## B-substituted wurtzite Al0.67Sc0.33N (8.33% cation-site substitution), (0001) film, equibiaxial strain -2%, one SQS realization, cell contents Al28Sc16B4N48
r2SCAN+rVV10 results
volume per cation: 22.07 Å^3
c/a axial ratio: 1.585
internal parameter u averaged over the cell: 0.3935
mean of the two in-plane normal stresses (positive in tension): -6.3 GPa